Computed values

r2SCAN-D4//ωB97X-D3(BJ) run on splitting of NiBr(g) into atomic nickel and atomic bromine (remark: not checked against measurements; includes a large, rough spin-orbit shift; an electronic state is unsure) finished: energy required to break the bond at T = 0 K = 3.33 eV
r2SCAN+rVV10//rev-vdW-DF2 run on the reaction CH3NH2* → CH3* + NH2* on Si-terminated TiSi(210) (axes b < c < a) (remark: the same calculation in rev-vdW-DF2 missed its lab check) finished: transition-state energy relative to the adsorbed reactant = 2.27 eV, TS energy vs. gas-phase reactant = 0.79 eV